Simulation summary

DFT-r2SCAN predicts that MnCo₄ (#87) has a lattice constant a of 5.550 Å, a lattice constant c of 3.717 Å, a density of 8.433 g/cm³, a mean distance to the nearest neighbour of 2.430 Å and a shortest distance between two atoms of 2.410 Å.
BEEF-vdW gives InGa₄AsSb₄(112̄0) surface (#160) (thickness t = 8.6 Å) an electron affinity of 4.17 eV.
DFT-r2SCAN predicts that TiTaC₂ (#164) has a formation energy of -0.90 eV/atom.
DFT-PBEsol gives neutral antisite bismuth on the thallium sublattice (site 1 of 2) in ScTl₂BiSe₄ (#10) (32-atom simulation cell, with respect to the elemental phases) a formation energy of 1.77 eV.
OFR2 predicts that lead on the arsenic site in PdAsO₄ (#109) (site fraction 1/6) (remark: doubtful: it includes the strain energy of another functional's geometry) has a substitution energy of 0.76 eV.
DFT-PBEsol gives neutral antisite scandium on the palladium sublattice in ScPdNiGa (#216) (32-atom simulation cell, with respect to the elemental phases) a formation energy of 1.68 eV.
DFT-r2SCAN gives a neutral N interstitial in CaZn4Al2 (I4/mmm) (28-atom cell) a largest shift of a host atom of 0.168 Å.
DFT-HSE06 gives a neutral Ti vacancy (next to 6 N) in TiMoCN (P-3m1) (32-atom cell, from the pure elements) (remark: doubtful: it includes the strain energy of another functional's geometry) a formation energy of 2.61 eV.